DFT results

Formula, Space group, Case, Method, Remark, Result
B2 RuAl, Pm-3m, Ni on Al's site, r2SCAN, not checked against measurements, "defect relaxation volume -2.4 Å3; formation energy sensitivity to equibiaxial tensile strain in the (001) plane, ∂E_form/∂ε 35 meV/%; dE_f/dε (uniaxial stress ∥ [100], tensile ε > 0) 12 meV/%"
NiSi, Pnma, "MnP-type structure, axes b < a < c, in tension along [011], other stresses relaxed", RPBE, "not checked against measurements; the functionals may not fail in the same way; not well converged with the k-mesh, so an early peak may not be real", nominal tensile strain at the stress maximum 7.5 %
GaN(000-1) surface with hydrogen adatoms, -, "neutral O atom on N's site, three out of four top-layer atoms carry H, 1.05 nm² simulation cell", r²SCAN+rVV10, this method missed its lab check; the polar slab has an unscreened field, segregation energy from the fifth atomic layer to the top atomic layer (a covered site) (negative if favourable) 0.89 eV; segregation energy E_seg in the third atomic layer relative to the fifth (negative if favourable) -0.03 eV
cubic Al3Sc, #221, chromium-on-aluminum substitution (Cr_{Al}), PBEsol on r²SCAN geometries, -, atomic magnetic moment of chromium 2.88 μB
"SiCl2N(CH3)2* -> SiClN(CH3)2* + Cl* on RhSi(011) with the MnP structure, Si-terminated, in the b < a < c setting", -, -, harmonic transition-state theory on RPBE//rev-vdW-DF2, -, "log10(kf/s⁻¹) at 200 °C 10.2; log10(kf/s⁻¹) at 300 °C 10.7; log10(kf/s⁻¹) at 400 °C 11.0; lg(k_rev/s⁻¹) at 300 °C, site-normalised, unit coverages 5.3"
second reaction intermediate for cleavage of the Si–N bond in SiF3-N(SiH3)2 (silicon nitride cluster model) by H2PO4⁻ in aqueous solution, -, "3 further explicit waters, etchant at 1 mol/L, associative path; at this point: adduct", ωB97M-V/SMD//B3LYP-D4, -, Si–N(leaving group) Wiberg bond index 0.73; IAO charge on the central Si atom 1.95 e; leaving N atom charge (IAO) -1.33 e; Si-O Wiberg bond order (new bond) 0.62
gaseous GaMe(CF3)⁻, -, "singlet, anion of: methyl(trifluoromethyl)gallium", ωB97X-D3(BJ), -, length of the shortest bond between central Ga and ligand C 2.074 angstrom; largest Ga–C separation between centre and ligand 2.191 angstrom; ∠C–Ga–C 91 deg
a-SiO2 in the dried state (surface concentration of free OH: 1.4/nm²) with Si sites that are strained and exposed, -, "PCl3 adsorbed, 1.45 nm² supercell", ωB97M-V//r²SCAN+rVV10, not checked against measurements; one patch of a glass that a learned potential made; the slab has a lower form, "molecular E_ads, negative for exothermic adsorption -0.66 eV"
amorphous InGaZnO4, -, "H atom (neighbours In at 1.86 Å (which has 4 O), In at 2.19 Å (5 O); nearest O at 2.47 and 2.50 Å) at interstitial H (charge -1; as H on metal; nearest metals In at 1.9 Å, In at 2.2 Å, Ga at 2.6 Å, Ga at 2.6 Å and Zn at 2.8 Å)", HSE06 on r²SCAN geometries, "such values missed their lab check, which had only other elements; a learned potential made the glass; usually not the lowest form at this charge", ²H C_Q 0.033 MHz; asymmetry parameter η of the electric field gradient tensor 0.37
single Pd adatom at an A-type step on Pd(111), -, -, transition-state theory on RPBE with PBEsol's prefactor, "the same calculation in r2SCAN+rVV10 missed its lab check on barriers; the slab's magnetism may be an artefact; the prefactor is assumed, and may be tenfold off", per-path rate constant for interlayer exchange down the step at 25 °C 150000 s⁻¹; per-path rate constant for interlayer exchange down the step at 100 °C 4e+06 s⁻¹; per-path rate constant for interlayer exchange down the step at 250 °C 1.7e+08 s⁻¹; per-path rate constant for interlayer exchange down the step at 400 °C 1.4e+09 s⁻¹
reaction of GeH3-OH with H3PO4 in water that breaks the Ge-O bond, -, "3 extra explicit H2O, [etchant] = 1 M, associative alternative to the lowest pathway found", LC-ωPBE-D3(BJ)/SMD//B3LYP-D4, "this method missed its lab check; rough, as a constrained structure stands in for a saddle; a structure keeps a stray imaginary mode", largest free energy barrier at 25 °C measured from the reactants or any preceding minimum 52.8 kJ/mol
gas-phase dissociation LaCl2(SMe) → LaCl(SMe) + Cl, -, -, B2GP-PLYP-D3(BJ)//ωB97X-D3(BJ), not checked against measurements, dissociation energy at 0 K 5.27 eV
cubic Si, #227, "uniaxial tension along [100] superimposed on a constant hydrostatic pressure of 4 GPa, other stress components relaxed, stress and strain relative to the hydrostatic state", r2SCAN, -, transverse strain perpendicular to the loading direction and to [010] at 30% tensile strain -8.7 %
TiF4 + AlH2 → AlH2F + TiF3 reaction with all species adsorbed on Al-terminated Al3Ti(110), -, -, rev-vdW-DF2, this method puts whole depositions too far uphill, "reaction energy E_rxn, non-interacting separate adsorbates 0.43 eV"
gas-phase dissociation SnMe3(SiH3) → SnMe2(SiH3) + CH3, -, -, r²SCAN-D4//ωB97X-D3(BJ), not checked against measurements, dissociation energy at 0 K 2.62 eV
amorphous Al2O3 with 7.2 OH per nm², -, "reaction O-H* + Mo(MeCp)(CO)2(NO) → O-Mo(CO)2(NO)* + MeCpH (Mo(MeCp)(CO)2(NO) = dicarbonyl(methylcyclopentadienyl)(nitrosyl)molybdenum), 1.11 nm² cell", ωB97M-V//r²SCAN+rVV10, r2SCAN+rVV10 missed its lab check on barriers; a higher saddle may lie on the way; crowded by its periodic images; one patch of a glass that a learned potential made; the slab has a lower form, activation barrier relative to the adsorbed state 1.88 eV; ETS relative to the separated reactants 0.62 eV